First-principles data

When an O vacancy with added 2 H near the interface of HfO2/SiO2 on Si0.75Ge0.25(001) strained to Si (0.1 Å into the amorphous SiO2 from interface 1, the upper (001) face of Si0.75Ge0.25 against SiO2) is calculated with HSE06 hybrid DFT (remark: one site in one model; one charge is only metastable; the passivant doesn't stay bonded at the defect; its depth differs with its charge; this method missed its lab check), the thermodynamic charge transition level ε(+2/0) referenced to the Si₀.₇₅Ge₀.₂₅ valence band maximum is -1.18 eV. When interstitial H near the interface of SiO2 on Si0.75Ge0.25(001) strained to Si (6.8 Å into the Si0.75Ge0.25 from interface 2, bonded to 1 Ge + 1 Si at charge +1, bonded to 1 Si at charge -1) is calculated with HSE06 hybrid DFT (remark: one site in one model; a metastable level; its depth differs with its charge; this method missed its lab check), the thermodynamic charge transition level ε(0/-1) referenced to the Si₀.₇₅Ge₀.₂₅ valence band maximum is 0.29 eV, the energy from the 0/-1 defect transition level up to the Si₀.₇₅Ge₀.₂₅ CBM is 0.62 eV, the 0/-1 trap level above the valence band edge of amorphous SiO₂ is 4.70 eV and the CTL (0/-1) depth below the a-SiO₂ CBM is 2.77 eV. We ran HSE06 hybrid DFT on a Si vacancy near the interface of pseudomorphic Si0.75Ge0.25 on Si(001) (3.4 Å into the Si0.75Ge0.25 from interface 1, at a site bonded to 4 Si) (remark: one site in one model; one charge is only metastable; a nearby site is lower; a lower state of another sort isn't counted; this method missed its lab check) and found that its thermodynamic charge transition level ε(+1/0) referenced to the Si₀.₇₅Ge₀.₂₅ valence band maximum is -0.20 eV, its energy from the +1/0 defect transition level up to the Si₀.₇₅Ge₀.₂₅ CBM is 1.11 eV, its +1/0 trap level above the silicon valence band edge is 0.06 eV and its CTL (+1/0) depth below the Si CBM is 1.06 eV.